CaPtGeO$_6$ [P-31c] | r²SCAN | volume: 12.4 Å³ per atom